Computed values

weissbergite (TlSbS2) (space group P-1) / DFT (r2SCAN) / elastic shear modulus: 9 GPa / Young's modulus of elasticity: 23 GPa
PtSiS (space group P213), temperature: 300 / Boltzmann equation in r²SCAN+rVV10 / Tr(κ_L)/3 at 300 K from DFT (r2SCAN) and the Boltzmann transport equation: 45.04 W/(m·K) / 300 K lattice thermal conductivity (LTC) in the lowest-κ direction from r2SCAN Boltzmann transport calculations: 45.04 W/(m·K) / κ_L anisotropy (max/min) at 300 K from the r²SCAN phonon BTE: 1.00 / average relative linewidth ⟨Γ/ω⟩ at 300 K from the r2SCAN phonon Boltzmann equation: 0.23 % / relative coherence contribution to the lattice thermal conductivity at 300 K (BTE, r2SCAN): 0.16 %
TaVP4 (space group Cm) / DFT (r2SCAN) / magnetization M: 0.00 μB per atom
Ca3Al2TiSi3O13F2 (space group P-1) / hybrid DFT (HSE06) / theoretical energy gap: 4.93 eV
CdBeS2 (space group I-42d), carriers: holes / PBEsol, with HSE06's band energies / μ_h (best axis, full matrix elements): 39 cm² V⁻¹ s⁻¹ / basal-plane hole mobility (tetragonal, trigonal or hexagonal crystal): 34 cm² V⁻¹ s⁻¹ / c-axis hole mobility (tetragonal, trigonal or hexagonal crystal): 39 cm² V⁻¹ s⁻¹ / hole weighted mobility μ_w (mobility × DOS mass^(3/2)): 33 cm² V⁻¹ s⁻¹ / momentum relaxation time τ_m for holes: 19 fs / thermopower magnitude at a hole density of 10¹⁸ cm⁻³ from the same model: 480 μV K⁻¹
ZnBeO2 (space group P-4m2) / DFT (r2SCAN) / E_f: -2.20 eV per atom
BiInS3 (space group Pnma) / DFT (r2SCAN) / bulk modulus: 35 GPa
Zr4CN3 (space group P3m1), spin-orbit: if heavy / phonons alone in r²SCAN, at 300 K / intrinsic (phonon-limited) resistivity ρ at 300 K: 43.27 μΩ·cm / r2SCAN electron mean free path at 300 K, including any spin-orbit correction: 4.2 nm
Pt2Te3 (space group R-3m), spin-orbit: if heavy / the Boltzmann equation for a metal (on r²SCAN's electron-phonon coupling, with PBEsol's spin-orbit correction) / r2SCAN electron-phonon resistivity at 300 K, SOC-corrected where applicable: 32.96 μΩ·cm / phonon-limited resistivity at 300 K along the most conductive direction (r2SCAN, with any spin-orbit correction): 24.57 μΩ·cm / resistivity along the most resistive direction divided by that along the least resistive (r²SCAN, any spin-orbit correction included): 4.23 / r2SCAN electron mean free path at 300 K, including any spin-orbit correction: 10.2 nm / Drude relaxation time at 300 K (r2SCAN, with any spin-orbit correction): 17.6 fs / r2SCAN resistivity of a square wire of width 8 nm at 300 K, including any spin-orbit correction: 48.4 μΩ·cm
4H-InN / DFT (r2SCAN) / V/N: 15.6 Å3/atom
SiPCl (space group P3m1) / DFT (r2SCAN) / V/N: 23.6 Å3/atom
CaBeF4 (space group I41/a), temperature: 100, mass of: Ca, mass: 88.9 / Boltzmann equation in the hybrid HSE06, with Ca's mass set to 88.9 / proportion of lattice thermal conductivity due to interband phonon tunnelling at 100 K (Boltzmann transport, HSE06, modified mass for one element): 0.89 % / proportion of heat-carrying phonon scattering due to 4-phonon interactions at 100 K (Peierls-Boltzmann equation, HSE06 hybrid functional, one element assigned a different mass): 2.0 % / MFP above which phonons carry half of the heat at 100 K (HSE06 Boltzmann transport, mass of one element altered): 77.5 nm / κ_L along a at 100 K (HSE06 BTE, one element's mass changed): 12.44 W/(m·K) / BTE-calculated LTC along the b axis at 100 K using the HSE06 hybrid functional with one element assigned a different mass: 12.44 W/(m·K) / HSE06 phonon thermal conductivity in the c direction at 100 K from the Boltzmann transport equation with the mass of one atomic species changed: 8.02 W/(m·K)
MgCd3Sb8 (space group C222), temperature: 600, bands: hse06, carriers: holes, doping: 19 / phonons at Γ and the response to a field (r²SCAN+rVV10) / static relative permittivity supplied to AMSET: 23.0 / effective phonon energy for polar optical scattering: 11 meV
YWN3 (space group Pna21), (100) slab / DFT (r2SCAN) / specific surface energy: 1.31 J/m^2
Ba2MgIrO6 (space group Fm-3m) / DFT (r2SCAN) / V/N: 13.2 Å3/atom
Ti7Ta4N12 (space group C2/m) / DFT (r2SCAN) / E_f: -1.67 eV per atom
TlCuO (space group C2/c) / r²SCAN+U / elastic shear modulus: 5 GPa / Young's modulus of elasticity: 13 GPa
Po2Te3 (space group P3121) / DFT-PBEsol / D_calc: 7.90 g/cm^3 / ΔE vs. competing phases: -4 meV/atom / DOS at the Fermi level: 0.01 per eV per atom
CuSiP (space group R3m) / hybrid DFT (HSE06) / magnetization M: 0.00 μB per atom
CuBeSi (space group F-43m) / DFT (r2SCAN) / D_calc: 4.29 g/cm^3 / ΔE vs. competing phases: 255 meV/atom / atomization energy per atom: 3.96 eV per atom / DOS at the Fermi level: 0.28 per eV per atom
In8Pb2Sn (space group R-3m) / DFT (r2SCAN) / E_f: 0.03 eV per atom
CsTaWO6 (space group Ima2) / DFT (r2SCAN) / D_calc: 7.00 g/cm^3 / ΔE vs. competing phases: -42 meV/atom / atomization energy per atom: 6.47 eV per atom
SbB3N3 (space group P3) / r²SCAN+rVV10 / V/N: 13.9 Å3/atom
Cs7Tl6In5 (space group R3c) / r²SCAN+rVV10 / E_f: -0.22 eV per atom